Task: estimate the a learned potential (on structures that it relaxed and DFT didn't) result for Gd2Ti2O7 (Fd-3m) (ion: H, by: interstitial, directions: 1).
Answer: migration barrier for interstitial H along the easiest path, by a learned potential 0.48 eV

Q: What does a learned potential (on structures that it relaxed and DFT didn't) give for trigonal NbTi2Ga3Ba3O14 (P321) (ion: H, by: interstitial, directions: 1)?
A: The migration barrier for interstitial H along the easiest path, by a learned potential is 0.58 eV.

Q: What does a learned potential (on structures that it relaxed and DFT didn't) give for scheelite-type WCaO4 (ion: H, by: interstitial, directions: 1)?
A: The migration barrier for interstitial H along the easiest path, by a learned potential is 0.41 eV.

Q: What does a learned potential (on structures that it relaxed and DFT didn't) give for Fe2O3 (Cmc21) (ion: H, by: interstitial, directions: 1)?
A: The migration barrier for interstitial H along the easiest path, by a learned potential is 0.25 eV.

Q: What does a learned potential (on structures that it relaxed and DFT didn't) give for orthorhombic WMnO4 (Cmcm) (ion: H, by: interstitial, directions: 1)?
A: The migration barrier for interstitial H along the easiest path, by a learned potential is 0.07 eV.